Q: What does GGA-PBEsol give for the band of the antisymmetric Si-O stretch of O bonded to Mg and two Si (mixed with the bend of OH bonded to Si; 2 modes per cell) at the reacting site before the step Mg-O-H* + HfCl4 → Mg-O-HfCl3* + HCl (earlier: MgCp2 binds at O-H and loses Cp as CpH, then H2O replaces the grafted group's Cp with OH, releasing CpH) on α-cristobalite SiO<sub>2</sub>(101) surface with 4.9 single silanol groups per nm² (simulation cell of 1.6 nm²) (remark: other bonds also changed, which the equation doesn't show)?
A: The avg. bond length (stretching bonds) is 1.665 angstrom.

Q: What does rev-vdW-DF2 give for the band of the antisymmetric Si-N stretch of NH bonded to two Si (mixed with the Si-O stretch of OH bonded to Si; one mode per cell) at the reacting site before the step O-H* + HfCl4 → O-HfCl3* + HCl on β-Si<sub>3</sub>N<sub>4</sub>(0001) (OH: 6.0 nm⁻², NH: 6.0 nm⁻²) (simulation cell of 1.5 nm²)?
A: The avg. bond length (stretching bonds) is 1.727 angstrom.

Q: What does r²SCAN+rVV10 give for the band of the Hf-F stretch of F bonded to Hf and Mo (mixed with the Hf-F stretch of F bonded to two Hf; the 3rd highest in wavenumber of 3 such; one mode per cell) at the reacting site after the step MoF6 → MoF5* + F* on m-HfO<sub>2</sub>(-111) surface without adsorbates (simulation cell of 1.3 nm²) (remark: other bonds also changed, which the equation doesn't show; the product may have lower forms)?
A: The avg. bond length (stretching bonds) is 2.081 angstrom and the interatomic force constant along the bond axis, from the Cartesian Hessian is 8.1 eV/Å².